{"formula": "Ag4SSe3Te4Y4", "sg": "Cm, no. 8", "xc": "r²SCAN", "average distance between Se and its 7 nearest neighbours [angstrom]": 3.071, "average distance between S and its 7 nearest neighbours [angstrom]": 3.036}